Computed values

formula  system  functional  remark  result
a-Al2O3 (7.2 OH/nm²)  reaction O-H* + WOCl4 → O-WOCl3* + HCl, slab cell with a surface area of 1.11 nm²  optB88-vdW//r2SCAN+rVV10  r2SCAN+rVV10 missed its lab check on barriers; a higher saddle may lie on the way; one patch of a glass that a learned potential made; other bonds change too; the slab has a lower form  E_TS − E(separated reactants) -1.30 eV
a-SiO2 (4.1 OH/nm²)  reaction [C6H4N3]* + Ru(EtCp)2 → EtCp* + [C6H4N3]Ru(EtCp) (Ru(EtCp)2 = bis(ethylcyclopentadienyl)ruthenium) at a full inhibitor layer of benzotriazole (bound by benzotriazole + OH* → C6H4N3* + H2O; 2.1 per nm²), less one molecule per cell,, slab cell with a surface area of 1.45 nm²  rev-vdW-DF2//r2SCAN+rVV10  not checked against measurements; from a constrained structure, not a true saddle; one patch of a glass that a learned potential made; the reference layer relaxed to a lower form; the slab has a lower form  E_TS − E(separated reactants) 1.80 eV; activation energy E_a referenced to the adsorbed state 2.60 eV
NH2/NH-terminated amorphous Si3N4 (4.3 NH2/nm², 4.3 NH/nm²)  reaction Mo(CO)6 → MoC6O6(NH2)* (in which the surface's Si-N bond parts, with what it took from the surface in brackets) at a full inhibitor layer of CF3COOH (bound by CF3COOH + NH2* → C2O2F3* + NH3; 3.4 per nm²), slab cell with a surface area of 1.16 nm²  HSE06-D3(BJ)//r2SCAN+rVV10  not checked against measurements; its edge-sharing tetrahedra may be unusually reactive; one patch of a glass that a learned potential made; the slab has a lower form  E_TS − E(separated reactants) 1.82 eV; activation energy E_a referenced to the adsorbed state 2.30 eV; E_TS(inhibited) − E_TS(uninhibited), each at its best site 0.94 eV; reaction energy from the separated reactants to the adsorbed products -0.02 eV
Ru(0001) (clean surface)  reaction [C4H9S]* + Hf(NMe2)4 → NMe2* + [C4H9S]Hf(NMe2)3 (Hf(NMe2)4 = tetrakis(dimethylamido)hafnium) at a full inhibitor layer of butanethiol (bound by BuSH → C4H9S* + ½ H2; 5.7 per nm²), less one molecule per cell,, slab cell with a surface area of 1.57 nm²  rev-vdW-DF2//r2SCAN+rVV10  not checked against measurements; from a constrained structure, not a true saddle  E_TS − E(separated reactants) 4.40 eV; activation energy E_a referenced to the adsorbed state 5.00 eV
W(110) (clean surface)  reaction MoOF4 → MoF4* + O* at a full inhibitor layer of acetylacetone (enol) (bound by Hacac → C5H7O2* + ½ H2; 2.7 per nm²), slab cell with a surface area of 1.48 nm²  optB88-vdW//r2SCAN+rVV10  not checked against measurements; from a constrained structure, not a true saddle  E_TS − E(separated reactants) 0.64 eV; E_TS(inhibited) − E_TS(uninhibited), each at its best site 4.27 eV
a-TiO2 (4.1 OH/nm²)  reaction O-H* + Hf(NMe2)4 → O-Hf(NMe2)3* + HNMe2 (Hf(NMe2)4 = tetrakis(dimethylamido)hafnium) at a full inhibitor layer of butylphosphonic acid (bound by BuPO3H2 + OH* → PC4H10O3* + H2O; 3.4 per nm²), slab cell with a surface area of 1.46 nm²  HSE06-D3(BJ)//r2SCAN+rVV10  not checked against measurements; from a constrained structure, not a true saddle; one patch of a glass that a learned potential made  E_TS − E(separated reactants) 5.46 eV; activation energy E_a referenced to the adsorbed state 6.52 eV; E_TS(inhibited) − E_TS(uninhibited), each at its best site 7.79 eV
amorphous HfO2 with 6.7 OH per nm²  reaction O-H* + MoCl5 → O-MoCl4* + HCl, 1.19 nm² cell  rev-vdW-DF2//r2SCAN+rVV10  r2SCAN+rVV10 missed its lab check on barriers; one patch of a glass that a learned potential made; the saddle may be that of another motion  E_TS − E(separated reactants) -1.63 eV
Cu(111) (clean surface)  reaction HfCp(NMe2)3 → C11H22HfN3* + H* (by C-H scission; HfCp(NMe2)3 = (cyclopentadienyl)tris(dimethylamido)hafnium) at a full inhibitor layer of HCOOH (bound by HCOOH → CHO2* + ½ H2; 6.7 per nm²), less one molecule per cell,, slab cell with a surface area of 1.48 nm²  optB88-vdW//r2SCAN+rVV10  not checked against measurements  E_TS − E(separated reactants) -0.80 eV; activation energy E_a referenced to the adsorbed state 0.35 eV; E_TS(inhibited) − E_TS(uninhibited), each at its best site -0.27 eV; reaction energy from the separated reactants to the adsorbed products -1.31 eV
bare TiN(100)  reaction Ru(EtCp)2 → C14H17Ru* + H* (by C-H scission, on the surface's metal atoms; Ru(EtCp)2 = bis(ethylcyclopentadienyl)ruthenium) at a full inhibitor layer of pivalic acid (bound by tBuCOOH → C5H9O2* + ½ H2; 3.9 per nm²), 1.78 nm² cell  r2SCAN+rVV10  not checked against measurements; from a constrained structure, not a true saddle; the reference layer relaxed to a lower form  E_TS − E(separated reactants) 2.56 eV; E_TS(inhibited) − E_TS(uninhibited), each at its best site 2.23 eV